Computed values

compound & functional & remark & ΔE$_{r}$ (each adsorbed species calculated separately) [eV] \\
\hline
SiC(a) → C(a) + Si(a) over the Al/Ni-terminated NiAl(110) facet & optB88-vdW//rev-vdW-DF2 & not checked against measurements & -0.03 \\